Calculated properties

When neutral scandium on the hafnium site in ScHf2C3 [#164] (24-atom cell, chemical potentials of the pure elements) is calculated with PET-OMAD-S (machine-learned potential), the formation energy is 1.58 eV.